ordered Ga$_{0.125}$Al$_{0.875}$P$_{0.5}$As$_{0.5}$ [#1], neutral V$_{Al}$ (site 6 of 7), relative to the pure elements, supercell of 32 atoms by DFT-LDA (remark: doubtful: it includes the strain energy of another functional's geometry) → defect formation enthalpy ΔH$_{f}$ 4.54 eV